Simulation summary

crystal, case, functional, remark, result
amorphous Ga-Zn oxide (Ga:Zn = 5:1), "O atom (bonded to 2 Ga; to 3 Ga without the defect; 1.61 Å from the defect) at interstitial H (charge +1; as a hydroxyl; nearest metals Ga at 2.3 Å, Ga at 2.4 Å, Ga at 2.5 Å, Ga at 2.6 Å and Ga at 3.4 Å)", DFT (r2SCAN), such values missed their lab check; a learned potential made the glass; includes a lasting rearrangement of the glass, ¹⁷O C_Q -4.92 MHz; quadrupole asymmetry parameter η 0.64
amorphous indium-gallium oxide (1:5 In:Ga), "O atom (bonded to 1 In and 2 Ga; 3.59 Å from the defect) at an O vacancy with one H 2.8 Å away (charge -1; as H on metal; the missing O was bonded to 3 Ga; the metals nearest to the vacant site are Ga at 1.5 Å, Ga at 1.7 Å, Ga at 2.2 Å, Ga at 3.2 Å and Ga at 3.3 Å)", DFT (r2SCAN), "such values missed their lab check; a learned potential made the glass; metals trap two of the electrons, and in HSE06 such forms are almost never as stable as charge +1", ¹⁷O C_Q 4.37 MHz; quadrupole asymmetry parameter η 0.87
amorphous indium-zinc oxide (2:1 In:Zn), "O atom (bonded to 2 In and 2 Zn at 1.89 to 2.21 Å), melt-quench model no. 4, without defects", DFT (r2SCAN), such values missed their lab check; a learned potential made the glass, ¹⁷O C_Q -2.03 MHz; quadrupole asymmetry parameter η 0.73
amorphous indium-zinc oxide (5:1 In:Zn), "O atom (bonded to 1 In and 3 Zn; 3.23 Å from the defect) at interstitial H (charge +1; as a hydroxyl; nearest metals Zn at 2.4 Å, In at 2.7 Å, In at 2.8 Å, In at 3.0 Å and In at 3.5 Å)", LAK on r²SCAN geometries, such values missed their lab check; a learned potential made the glass, ¹⁷O C_Q -2.01 MHz
amorphous In-Ga-Zn oxide (In:Ga:Zn = 2:3:1), "O atom (bonded to 1 In and 2 Ga; to 2 In and 2 Ga without the defect; 3.39 Å from the defect) at interstitial H (charge +1; as a hydroxyl; nearest metals Ga at 2.3 Å, In at 2.6 Å, In at 2.7 Å, In at 2.9 Å and In at 2.9 Å)", DFT (r2SCAN), "such values missed their lab check; a learned potential made the glass; the sign means little, as η is near 1", ¹⁷O C_Q -4.36 MHz; quadrupole asymmetry parameter η 0.99
a-InGaZnO4 model prepared by cooling at 3 K/ps, "O atom (bonded to 1 In, 2 Ga and 1 Zn; 2.92 Å from the defect) at an O vacancy (charge +2; the missing O was bonded to 3 Ga; nearest metals Ga at 1.6 Å, Ga at 2.1 Å, Ga at 2.7 Å, Ga at 2.7 Å and In at 3.2 Å)", DFT (r2SCAN), such values missed their lab check; a learned potential made the glass; includes a lasting rearrangement of the glass, ¹⁷O C_Q -2.44 MHz; quadrupole asymmetry parameter η 0.81
amorphous Ga-Zn oxide (Ga:Zn = 1:2), "O atom (bonded to 1 Ga and 2 Zn; 2.85 Å from the defect) at interstitial H (charge -1; as H on metal; nearest metals Ga at 1.6 Å, Ga at 2.4 Å, Zn at 3.0 Å, Zn at 3.2 Å and Zn at 3.3 Å)", DFT (r2SCAN), "such values missed their lab check; a learned potential made the glass; usually not the lowest form at this charge; includes a lasting rearrangement of the glass; the sign means little, as η is near 1", ¹⁷O C_Q 4.80 MHz; quadrupole asymmetry parameter η 0.97
amorphous 3:2:1 indium-gallium-zinc oxide, "O atom (bonded to 2 Ga and 1 Zn; 2.86 Å from the defect) at an O vacancy with one H 2.9 Å away (charge -1; as H on metal; the missing O was bonded to 1 In, 1 Ga and 2 Zn; the metals nearest to the vacant site are Ga at 1.7 Å, In at 1.9 Å, Zn at 2.2 Å, Zn at 2.3 Å and In at 3.6 Å)", HSE06 on r²SCAN geometries, "such values missed their lab check; a learned potential made the glass; it may ionize in a larger cell; metals trap two of the electrons, and in HSE06 such forms are almost never as stable as charge +1", ¹⁷O C_Q 5.34 MHz
amorphous 2:1:3 indium-gallium-zinc oxide, "O atom (bonded to 4 Zn; 2.40 Å from the defect) at interstitial H (charge -1; as H on metal; nearest metals Zn at 1.9 Å, In at 1.9 Å, Zn at 2.1 Å, Zn at 2.2 Å and In at 3.4 Å)", DFT (r2SCAN), such values missed their lab check; a learned potential made the glass; usually not the lowest form at this charge; includes a lasting rearrangement of the glass, ¹⁷O C_Q 2.02 MHz; quadrupole asymmetry parameter η 0.17
amorphous gallium-zinc oxide (2:1 Ga:Zn), "O atom (bonded to 3 Ga; 2.97 Å from the defect) at interstitial H (charge +1; as a hydroxyl; nearest metals Ga at 2.4 Å, Zn at 2.4 Å, Ga at 2.6 Å, Ga at 3.1 Å and Ga at 3.3 Å)", LAK on r²SCAN geometries, such values missed their lab check; a learned potential made the glass, ¹⁷O C_Q 6.47 MHz
amorphous 3:1:1 indium-gallium-zinc oxide, "O atom (of a hydroxyl; neighbours Ga at 1.99 Å (which has 6 O), In at 2.21 Å (5 O), In at 2.51 Å (6 O); H at 0.982 Å; 0.98 Å from the defect) at interstitial H (charge +1; as a hydroxyl; nearest metals Ga at 2.4 Å, In at 2.6 Å, In at 2.7 Å, Zn at 2.8 Å and In at 3.0 Å)", DFT (r2SCAN), "such values missed their lab check; a learned potential made the glass; the sign means little, as η is near 1", ¹⁷O C_Q 5.32 MHz; quadrupole asymmetry parameter η 0.94
amorphous In-Ga-Zn oxide (In:Ga:Zn = 4:2:3), "O atom (bonded to 3 In and 1 Zn; 3.96 Å from the defect) at an O vacancy (charge +2; the missing O was bonded to 2 In, 1 Ga and 1 Zn; nearest metals In at 2.1 Å, Zn at 2.3 Å, Ga at 2.5 Å, In at 2.7 Å and In at 3.4 Å)", DFT (r2SCAN), such values missed their lab check; a learned potential made the glass, ¹⁷O C_Q -3.19 MHz; quadrupole asymmetry parameter η 0.17
amorphous indium-zinc oxide (1:5 In:Zn), "O atom (bonded to 1 In and 3 Zn; 3.07 Å from the defect) at an O vacancy holding one H (charge +1; as H on metal; the missing O was bonded to 1 In and 3 Zn; nearest metals Zn at 2.0 Å, Zn at 2.2 Å, In at 2.6 Å, Zn at 2.7 Å and Zn at 3.2 Å)", HSE06 on r²SCAN geometries, such values missed their lab check; a learned potential made the glass, ¹⁷O C_Q 2.40 MHz
amorphous Ga-Zn oxide (Ga:Zn = 1:1), "O atom (bonded to 2 Ga and 1 Zn; 3.10 Å from the defect) at an O vacancy holding one H (charge +1; as H on metal; the missing O was bonded to 1 Ga and 2 Zn; nearest metals Zn at 2.0 Å, Ga at 2.1 Å, Zn at 2.3 Å, Ga at 2.9 Å and Ga at 3.2 Å)", LAK on r²SCAN geometries, such values missed their lab check; a learned potential made the glass, ¹⁷O C_Q 5.02 MHz
amorphous In-Ga-Zn oxide (In:Ga:Zn = 1:4:1), "O atom (bonded to 3 Ga and 1 Zn; 3.50 Å from the defect) at interstitial H (charge +1; as a hydroxyl; nearest metals Zn at 2.5 Å, Ga at 2.5 Å, Ga at 2.6 Å, Zn at 2.6 Å and Ga at 2.7 Å)", DFT (r2SCAN), such values missed their lab check; a learned potential made the glass, ¹⁷O C_Q -3.33 MHz; quadrupole asymmetry parameter η 0.12
amorphous In-Ga oxide (In:Ga = 1:1), "O atom (bonded to 3 In and 1 Ga at 1.85 to 2.34 Å), defect-free, quenched sample 7", HSE06 on r²SCAN geometries, such values missed their lab check; a learned potential made the glass, ¹⁷O C_Q -2.69 MHz
amorphous In-Ga oxide (In:Ga = 1:2), "O atom (bonded to 1 In and 2 Ga; 2.43 Å from the defect) at an O vacancy holding one H (charge +1; as H on metal; the missing O was bonded to 2 In and 2 Ga; nearest metals Ga at 1.9 Å, In at 2.1 Å, In at 2.3 Å, Ga at 2.5 Å and Ga at 3.7 Å)", DFT (r2SCAN), such values missed their lab check; a learned potential made the glass; the structure isn't a minimum in HSE06, ¹⁷O C_Q 5.17 MHz; quadrupole asymmetry parameter η 0.37
amorphous indium-zinc oxide (1:3 In:Zn), "O atom (bonded to 4 Zn at 1.93 to 2.01 Å), melt-quench model no. 5, without defects", DFT (r2SCAN), such values missed their lab check; a learned potential made the glass, ¹⁷O C_Q -1.15 MHz; quadrupole asymmetry parameter η 0.85
amorphous indium-gallium oxide (2:1 In:Ga), "O atom (bonded to 3 In at 2.05 to 2.15 Å), melt-quench model no. 6, without defects", DFT (r2SCAN), such values missed their lab check; a learned potential made the glass, ¹⁷O C_Q 4.71 MHz; quadrupole asymmetry parameter η 0.78
amorphous-phase In2O3, "O atom (bonded to 4 In at 2.08 to 2.43 Å), melt-quench model no. 6, without defects", DFT (r2SCAN), such values missed their lab check; a learned potential made the glass, ¹⁷O C_Q 3.46 MHz; quadrupole asymmetry parameter η 0.53
amorphous-phase Ga2O3, "O atom (bonded to 3 Ga; 3.83 Å from the defect) at an O vacancy (charge 0; the missing O was bonded to 3 Ga; nearest metals Ga at 1.4 Å, Ga at 1.7 Å, Ga at 2.5 Å, Ga at 3.3 Å and Ga at 3.4 Å)", LAK on r²SCAN geometries, such values missed their lab check; a learned potential made the glass, ¹⁷O C_Q 4.26 MHz
amorphous 1:1:4 indium-gallium-zinc oxide, "O atom (bonded to 2 Ga and 1 Zn; 3.15 Å from the defect) at interstitial H (charge -1; as a hydroxyl; nearest metals Zn at 2.3 Å, Zn at 2.7 Å, Zn at 2.7 Å, Ga at 2.8 Å and In at 2.8 Å)", LAK on r²SCAN geometries, "such values missed their lab check; a learned potential made the glass; metals trap two of the electrons, and in HSE06 such forms are almost never as stable as charge +1; includes a lasting rearrangement of the glass", ¹⁷O C_Q 4.09 MHz
amorphous 1:3:6 indium-gallium-zinc oxide, "O atom (bonded to 1 Ga and 2 Zn at 1.85 to 1.96 Å), melt-quench model no. 5, without defects", DFT (r2SCAN), such values missed their lab check; a learned potential made the glass, ¹⁷O C_Q 4.78 MHz; quadrupole asymmetry parameter η 0.68